Calculated properties

Within DFT-r2SCAN, Y2CoRu3 in No. 166 is found to have a ρ of 8.72 g/cm3, an energy relative to the most stable decomposition products of 12 meV per atom, a cohesive energy E_c of 5.57 eV/atom and a Fermi-level density of states of 0.66 per eV per atom.